DFT results

[HSE06 hybrid DFT] c-boron nitride, sulfur-hydrogen pair (S_N–H_i), charge +1, spin 1/2, about Cs symmetry, nucleus: N with 4 B at 1.52 to 1.58 Å, 3.92 Å from the atom with the most spin (remark: this charge is never the stable one): isotropic hyperfine parameter A_iso of ¹⁴N = 8.27 MHz, ¹⁴N anisotropic hyperfine constant b (A∥ = a + 2b) = 0.68 MHz, ¹⁴N NQCC = -0.54 MHz, ηQ = 0.89, integrated spin magnetization in the atom's Voronoi volume = 0.013 electrons, atomic s spin population ρs (PAW sphere) = 0.003 electrons
[RPBE//rev-vdW-DF2] SiF4* on Si-terminated tetragonal WSi2(112) precovered with 14.5 Si*/nm², lateral cell area: 1.24 nm² (remark: the same calculation in rev-vdW-DF2 missed its lab check on clean surfaces; an adsorbed state may be short-lived; the search may have missed a lower arrangement of the layer): Ead (negative = bound) = 0.09 eV, E_ads − E_ads(clean surface), positive if weaker = 0.01 eV
[HSE06 hybrid DFT] diffusion of the O self-interstitial along the (101) twin boundary in monoclinic HfO2, charge state -2 (remark: the same calculation in r2SCAN missed its lab check; no finite-size charge correction): activation energy for migration along [010] = 0.75 eV, activation energy for migration along [-101] = 0.58 eV, excess migration barrier over bulk for the easiest direction = 0.34 eV
[HISS] interstitial O in amorphous Ga-Zn oxide (Ga:Zn = 2:1) (remark: a learned potential made the glass; not checked against measurements, and a related check on crystals missed): site-to-site standard deviation of the 0/-2 thermodynamic transition level = 0.21 eV, standard deviation over sites of the (0/-2) transition level above the valence band maximum = 0.33 eV
[HSE06 + one-dimensional multiphonon theory] wurtzite zinc monoxide (P6_3mc), ruthenium incorporated on the zinc sublattice (RuZn), total spin moment of 5 μB in the +1 charge state and 4 μB in the 0 charge state (remark: other routes probably dominate; depends on where the coupling is taken; such values missed their lab check badly, and real capture can be far faster): electron capture cross-section σn at room temperature via direct multiphonon emission, defect charge q = +1 before capture = 1.5e-16 cm², electron capture cross-section σn at 150 K via direct multiphonon emission, defect charge q = +1 before capture = 1e-16 cm², electron capture cross-section σn at 450 K via direct multiphonon emission, defect charge q = +1 before capture = 1.8e-16 cm², nonradiative electron capture coefficient at room temperature, direct multiphonon emission, for a center initially in charge state +1 = 3.6e-09 cm³/s, Ea of the electron capture cross section around 300 K, defect initially in charge state +1 = 0.01 eV
[rev-vdW-DF2] H transfer from CH3CH2OH* to Me-amd* to form HMe-amd* and CH3CH2O* on Co(0001), HMe-amd: N,N'-dimethylacetamidine, Me-amd: N,N'-dimethylacetamidinate: length of the breaking O-H bond in the transition state = 1.16 Å, nitrogen-hydrogen distance in the activated complex (bond being formed) = 1.33 Å, ν_imag of the transition state (magnitude, slab frozen) = 469 cm⁻¹, net atomic Bader charges summed over the adsorbate in the transition state = -0.58 e, ZPE(TS) − ZPE(reactant state) = -0.09 eV
[r2SCAN meta-GGA] β-Ga2O3 (C2/m), Ti on Ga's site next to a vacancy of Ga, in its lowest form at each charge (remark: the supercell may bias an open shell's anisotropy; not checked against measurements): slope of the defect formation energy versus biaxial strain in the (001) plane (tensile positive) for charge state 0 = 149 meV/%, dE_f/dε (uniaxial stress ∥ [100], tensile ε > 0, q = 0) = 9 meV/%
[r2SCAN+rVV10] wurtzite GaN (0001) slab model (space group P63mc, 6 cation layers, no substrate), 2×2 slab, positive and negative faces covered with NH2⁻ and H⁺, respectively, at 2 per 35 Å² each (remark: not checked against measurements): ⟨dM–N⟩ for μ_4-N at the positive polar surface = 1.97 Å, mean net Bader charge of N coordinated to 4 metal atoms at the positive polar face = -1.60 e, mean bond distance of NH2 with 1 neighboring cation at the surface with positive polarization charge = 1.91 Å, average Bader charge of NH2 coordinated to 1 cation on the positively polarized surface = -0.62 e, average cation–NH2 bond length for 2-fold coordinated NH2 on the positive polar surface = 2.09 Å, average Bader charge of NH2 coordinated to 2 cations on the positively polarized surface = -0.55 e
[rev-vdW-DF2] (2×1)-reconstructed Ge(100) surface with each dimer atom capped by a single H, band of the C-H stretch of CH3 bonded to N (the lower in wavenumber of 2 such; one mode per cell) at the reacting site after the step Ge-H* + Hf(NEtMe)4 → Ge-NEtMe* + HfH(NEtMe)3, A_cell = 1.3 nm² (remark: not checked against measurements; the product may have lower forms): IR intensity per cell with the field normal to the surface = 11 km/mol
[HSE06 hybrid DFT] rhombohedral dibismuth triselenide, gold in an interstitial position (Au_i) (remark: a lower state may be missing; spin-orbit coupling matters here, and is left out; less sure for a partly filled d or f shell; a charge may not be stable; this method missed its lab check): charge-state transition level (+/3+) referenced to the VBM = 0.08 eV, charge-state transition level (+/3+) under the CBM = 0.75 eV
[harmonic transition-state theory on rev-vdW-DF2] cyclo[CH(SiH2)CHCHCHCH]* → cyclo[CH(SiH)CHCHCHCH]* + H* on the Si/Ti-terminated C54-TiSi2(131) surface (axes a < b < c) (remark: this method missed its lab check on barriers): lg(k_rev/s⁻¹) at 300 °C, site-normalised, unit coverages = 7.4
[transition-state theory on RPBE with r2SCAN+rVV10's prefactor] one adsorbed Mg atom on an Mo(211) substrate (remark: the same calculation in r2SCAN+rVV10 missed its lab check on barriers): hopping rate per path in the easiest direction at 25 °C = 9e+08 s⁻¹, hopping rate per path in the easiest direction at 100 °C = 4.6e+09 s⁻¹, hopping rate per path in the easiest direction at 250 °C = 3e+10 s⁻¹, hopping rate per path in the easiest direction at 400 °C = 8.5e+10 s⁻¹